Computed values

When a free-standing 1.17 nm thick (10-10) film of Ru in P63/mmc (10 atomic layers, both faces Ru-terminated and cut 0.78 Å above the next layer, 300 K, current along [0001]) is calculated with PBEsol on rescaled r²SCAN geometries (remark: not checked against measurements; functionals differ widely on its moments), the G_ball/W is 17.2 G₀/nm, the specific ballistic conductance Gb/A is 1.14 ×10¹⁵ S/m², the area-normalized ballistic conductance relative to bulk is 0.675, the CRTA conductivity divided by the bulk value at identical τ is 0.369 and the relative contribution of the majority spin channel to the total ballistic conductance is 53 %. When a free-standing (100) slab, 0.66 nm thick, of Ta in No. 229 (4 atomic layers, 300 K, current along [001]) is calculated with r²SCAN (remark: not checked against measurements), the G_ball/W is 5.91 G₀/nm, the specific ballistic conductance Gb/A is 0.692 ×10¹⁵ S/m², the area-normalized ballistic conductance relative to bulk is 0.393 and the CRTA conductivity divided by the bulk value at identical τ is 0.259. We ran RPBE on rescaled r²SCAN geometries on a free-standing (110) slab, 1.21 nm thick, of NiAl intermetallic in No. 221 (6 atomic layers, with 8.6 N atoms/nm² adsorbed in an ordered layer on the top face, 300 K, current along [1-10]) (remark: not checked against measurements) and found that its G_ball/W is 8.15 G₀/nm, its specific ballistic conductance Gb/A is 0.510 ×10¹⁵ S/m², its area-normalized ballistic conductance relative to bulk is 0.512, its CRTA conductivity divided by the bulk value at identical τ is 0.270 and its ballistic conductance ratio G/G_clean (same crystallographic direction) is 0.586. We ran r²SCAN on a free-standing (111) slab, 3.1 nm thick, of Cu in No. 225 (15 atomic layers, with 9 H atoms/nm² adsorbed in an ordered layer on the top face, 300 K, current along [1-21]) (remark: not checked against measurements) and found that its ballistic conductance per width G/W at -0.2 eV relative to the Fermi level is 36.9 G₀/nm, its ballistic conductance per width G/W at -0.1 eV relative to the Fermi level is 36.2 G₀/nm, its ballistic conductance per width G/W at +0.1 eV relative to the Fermi level is 34.8 G₀/nm and its ballistic conductance per width G/W at +0.2 eV relative to the Fermi level is 34.1 G₀/nm. When a free-standing (0001) slab, 1.39 nm thick, of Co in No. 194 (7 atomic layers, 300 K, current along [1-100]) is calculated with r²SCAN on rescaled PBEsol geometries (remark: not checked against measurements), the ballistic conductance per width G/W at -0.2 eV relative to the Fermi level is 16.9 G₀/nm, the ballistic conductance per width G/W at -0.1 eV relative to the Fermi level is 18.3 G₀/nm, the ballistic conductance per width G/W at +0.1 eV relative to the Fermi level is 20.0 G₀/nm and the ballistic conductance per width G/W at +0.2 eV relative to the Fermi level is 19.2 G₀/nm. When a free-standing (100) slab, 0.44 nm thick, of CoSi (cobalt silicide) in No. 198 (8 atomic layers, both faces Co/Si-terminated and cut 0.87 Å above the next Co/Si layer, 300 K, current along the less conductive in-plane <100> axis) is calculated with r²SCAN (remark: not checked against measurements; the relaxation wasn't fully converged; magnetic here, unlike the bulk, perhaps spuriously; functionals differ widely on its moments), the ballistic conductance per width G/W at -0.2 eV relative to the Fermi level is 2.38 G₀/nm, the ballistic conductance per width G/W at -0.1 eV relative to the Fermi level is 2.39 G₀/nm, the ballistic conductance per width G/W at +0.1 eV relative to the Fermi level is 2.07 G₀/nm and the ballistic conductance per width G/W at +0.2 eV relative to the Fermi level is 2.22 G₀/nm. When a free-standing 0.61 nm thick (111) film of CoSi2 in Fm-3m (6 atomic layers, both faces Si-terminated and cut 0.77 Å above the next Co layer, with 8.2 F atoms/nm² adsorbed in an ordered layer on the top face, 300 K, current along [10-1]) is calculated with PBEsol on rescaled r²SCAN geometries (remark: not checked against measurements), the G_ball/W is 4.47 G₀/nm, the specific ballistic conductance Gb/A is 0.564 ×10¹⁵ S/m², the area-normalized ballistic conductance relative to bulk is 0.702, the CRTA conductivity divided by the bulk value at identical τ is 0.630 and the ballistic conductance ratio G/G_clean (same crystallographic direction) is 0.536. When a free-standing (110) slab, 0.68 nm thick, of WSi2 (tungsten silicide) in No. 139 (3 atomic layers, with 5.6 Cl atoms/nm² adsorbed in an ordered layer on the top face, 300 K, current along [1-10]) is calculated with PBEsol on rescaled r²SCAN geometries (remark: not checked against measurements), the ballistic conductance per width G/W at -0.2 eV relative to the Fermi level is 3.41 G₀/nm, the ballistic conductance per width G/W at -0.1 eV relative to the Fermi level is 4.81 G₀/nm, the ballistic conductance per width G/W at +0.1 eV relative to the Fermi level is 4.77 G₀/nm and the ballistic conductance per width G/W at +0.2 eV relative to the Fermi level is 4.63 G₀/nm. When a free-standing (100) slab, 0.61 nm thick, of Al3Sc intermetallic in No. 221 (3 atomic layers, both faces Al-terminated, with 6 O atoms/nm² adsorbed in an ordered layer on the top face, 300 K, current along [010]) is calculated with RPBE on rescaled r²SCAN geometries (remark: not checked against measurements), the G_ball/W is 4.60 G₀/nm, the specific ballistic conductance Gb/A is 0.574 ×10¹⁵ S/m², the area-normalized ballistic conductance relative to bulk is 1.00, the CRTA conductivity divided by the bulk value at identical τ is 0.741 and the ballistic conductance ratio G/G_clean (same crystallographic direction) is 0.813. When a free-standing (110) slab, 2.32 nm thick, of RuAl intermetallic in No. 221 (11 atomic layers, 300 K, current along [1-10]) is calculated with RPBE on rescaled r²SCAN geometries (remark: not checked against measurements; functionals differ widely on its moments), the ballistic conductance per width G/W at -0.2 eV relative to the Fermi level is 30.0 G₀/nm, the ballistic conductance per width G/W at -0.1 eV relative to the Fermi level is 28.8 G₀/nm, the ballistic conductance per width G/W at +0.1 eV relative to the Fermi level is 25.0 G₀/nm and the ballistic conductance per width G/W at +0.2 eV relative to the Fermi level is 21.3 G₀/nm. We ran r²SCAN on a free-standing (110) slab, 0.42 nm thick, of RhAl intermetallic in No. 221 (2 atomic layers, 300 K, current along [1-10]) (remark: not checked against measurements) and found that its G_ball/W is 5.61 G₀/nm, its specific ballistic conductance Gb/A is 1.03 ×10¹⁵ S/m², its area-normalized ballistic conductance relative to bulk is 2.51 and its CRTA conductivity divided by the bulk value at identical τ is 1.94. We ran RPBE on rescaled r²SCAN geometries on a free-standing (100) slab, 1.24 nm thick, of Au in No. 225 (6 atomic layers, 300 K, current along [011]) (remark: not checked against measurements) and found that its G_ball/W is 13.4 G₀/nm, its specific ballistic conductance Gb/A is 0.822 ×10¹⁵ S/m², its area-normalized ballistic conductance relative to bulk is 0.942 and its CRTA conductivity divided by the bulk value at identical τ is 0.899.